formula & symmetry & functional & formation enthalpy [eV atom⁻¹] \\
\hline
lithium calcium plutonium oxide LiCaPuO$_{5}$ & C2/c, no. 15 & r²SCAN+U & -2.62 \\